First-principles data

## monoclinic C₁₂H₁₂CuN₁₂ [C2/c]
r2SCAN+rVV10 results
calculated Eg: 1.2 eV

## C12H24Ba2Cl2N4NiO18 [P-1]
hybrid DFT (HSE06) results
calculated Eg: 3.8 eV

## MgZnSe2 [Pmn21]
GW (G₀W₀@r2SCAN) results
calculated Eg: 3.5 eV

## RbIrHCl6 [Pm]
hybrid DFT (HSE06) results
calculated Eg: 1.4 eV

## orthorhombic BaZnO₂ [Pnma]
hybrid DFT (HSE06) results
calculated Eg: 3.9 eV

## Ag2InF5 [Pnma]
hybrid DFT (HSE06) results
calculated Eg: 2.8 eV

## trigonal Li₂ThBr₆ [P3̄1m]
hybrid DFT (HSE06) results
calculated Eg: 5.3 eV

## orthorhombic LiO₂ [Pbca]
hybrid DFT (HSE06) results
calculated Eg: 1.8 eV